Computed values

CrCo2PdN (space group P4/mmm, tetragonal) was studied in MS1, where its calculated band gap equals 0.00 eV.